Simulation summary

vacant O site near the boundary between non-crystalline Al2O3 and non-crystalline In3GaZn2O8, 0.4 Å from interface 2 in a-Al2O3, coordinated by 2 Al and 2 Zn | HISS (remark: one site in one model; shallow levels aren't counted; a lower structure may be missing) | stable charge across the gap of amorphous In3GaZn2O8: 2 e
O_i defect in amorphous In-Ga-Zn oxide, cation ratio In:Ga:Zn = 1:3:2, site average, EF at the conduction-band edge, referenced to ½O2 | HSE06 (relaxed in HSE06) (remark: a learned potential made the glass; not checked against measurements, and a related check on crystals missed) | formation energy (charge 0): 1.01 eV | formation energy (charge -1): 0.12 eV | formation energy (charge -2): -1.61 eV